{"formula": "ordered TiSi0.5Ge0.5", "sg": "No. 47", "xc": "DFT-PBEsol", "average DOS within approximately ±0.2 eV of the Fermi level [states/eV per atom]": 0.580}
{"formula": "TaWS2Se2", "sg": "No. 156", "xc": "revTPSS", "average DOS within approximately ±0.2 eV of the Fermi level [states/eV per atom]": 0.424}
{"formula": "RuNbO4", "sg": "Cmmm", "xc": "DFT (LDA)", "average DOS within approximately ±0.2 eV of the Fermi level [states/eV per atom]": 0.672}
{"formula": "WHfS3Se", "sg": "P3m1", "xc": "r2SCAN+rVV10", "remark": "doubtful", "average DOS within approximately ±0.2 eV of the Fermi level [states/eV per atom]": 0.169}
{"formula": "Cu6SnSb", "sg": "No. 25", "case": "+1.5% uniaxial deformation along [001]", "xc": "DFT-PBE", "average DOS within approximately ±0.2 eV of the Fermi level [states/eV per atom]": 0.224, "applied uniaxial stress (σ > 0 for tension) [GPa]": 1.102}
{"formula": "B2 MgY", "xc": "DFT-r2SCAN", "average DOS within approximately ±0.2 eV of the Fermi level [states/eV per atom]": 1.135, "avg. Fermi velocity vF [10⁵ m/s]": 3.455}
{"formula": "CuCd", "sg": "No. 221", "case": "using the CuZn cell parameters", "xc": "DFT-r2SCAN", "average DOS within approximately ±0.2 eV of the Fermi level [states/eV per atom]": 0.210, "avg. Fermi velocity vF [10⁵ m/s]": 15.47}
{"formula": "NbSnS2Se2", "sg": "No. 156", "xc": "PBE+D3(BJ)", "average DOS within approximately ±0.2 eV of the Fermi level [states/eV per atom]": 0.551}
{"formula": "HfZrNb3CN4", "sg": "No. 44", "xc": "DFT (LDA)", "average DOS within approximately ±0.2 eV of the Fermi level [states/eV per atom]": 0.414}
{"formula": "MoCoNiSi6", "sg": "No. 44", "xc": "DFT-PBE", "average DOS within approximately ±0.2 eV of the Fermi level [states/eV per atom]": 0.295}
{"formula": "MnInAl", "sg": "No. 69", "xc": "DFT-PBE", "average DOS within approximately ±0.2 eV of the Fermi level [states/eV per atom]": 0.578, "spin polarization near the Fermi level [%]": -17.93, "largest single-site spin moment (m_max) [μB]": 2.252}
{"formula": "TaCoNiSi2", "sg": "No. 119", "xc": "DFT-PBE", "average DOS within approximately ±0.2 eV of the Fermi level [states/eV per atom]": 0.634}
{"formula": "TiVPbS6", "case": "free-standing 2D crystal", "xc": "r2SCAN+rVV10", "average DOS within approximately ±0.2 eV of the Fermi level [states/eV per atom]": 0.252}
{"formula": "MoReSe4", "sg": "No. 187", "case": "under an applied pressure of 6 GPa", "xc": "PBE+D3(BJ)", "average DOS within approximately ±0.2 eV of the Fermi level [states/eV per atom]": 0.459}
{"formula": "L12 Pt3Zn", "sg": "Pm-3m", "xc": "DFT-PBEsol", "average DOS within approximately ±0.2 eV of the Fermi level [states/eV per atom]": 0.847, "avg. Fermi velocity vF [10⁵ m/s]": 4.493, "G_VRH [GPa]": 82.20, "E_Hill [GPa]": 221.9, "elastic constant C11 [GPa]": 315.3, "elastic constant C12 [GPa]": 210.9}
{"formula": "AgGaSSe", "sg": "No. 156", "xc": "PBE+D3(BJ)", "average DOS within approximately ±0.2 eV of the Fermi level [states/eV per atom]": 0.551}